DFT results

According to RPBE//r2SCAN+rVV10, the reaction H* + H* → H2(g) (recombinative desorption) at the two atoms of one dimer (Si-H and Si-H) on 2×1-reconstructed Si(001), otherwise Cl-terminated (surface supercell of 2.36 nm²) (remark: r2SCAN+rVV10 missed its lab check on barriers) has an activation energy Ea of 2.52 eV and an activation energy of the reverse reaction starting from the adsorbed products of 0.62 eV.
At the RPBE//r2SCAN+rVV10 level, the etch step (*O)3Si(CH3) + HCl(g) → (*O)2SiCl(CH3) + *OH (HCl breaking the Si-O back bond) on amorphous SiO2 with 4.1 Si-CH3 per nm² (at the Si that starts bonded to O at 1.61, O at 1.64, O at 1.66 and C at 1.84 Å, whose 1.66 Å bond breaks, 1.45 nm² cell) (remark: r2SCAN+rVV10 missed its lab check on barriers; may include the release of crowding strain; one patch of a glass that a learned potential made; one site of one small amorphous model) shows a reaction barrier measured from the adsorbed initial state of 1.44 eV, a relative TS energy (separated reactants = 0) of 1.40 eV and a back-reaction barrier of 2.42 eV.